a mean-field microkinetic model on rev-vdW-DF2 (worse than guessing on published processes) run on Ru-on-Ru(0001) thermal ALD (precursor: Ru(C5H5)(CO)2(CH3), reactant: N2O), doses: 10 Pa for 2 s then 100 Pa for 10 s, with 5 s purges (remark: this model missed its lab check; the model has no sink for the precursor's carbon, so any that stays limits growth; no growth of Ru, with solid C favoured; that may be false, as this functional puts deposition too far uphill) finished: net growth per cycle of ruthenium at a deposition temperature of 100 °C = 0.00 atoms/nm², net growth per cycle of ruthenium at a deposition temperature of 200 °C = 0.00 atoms/nm²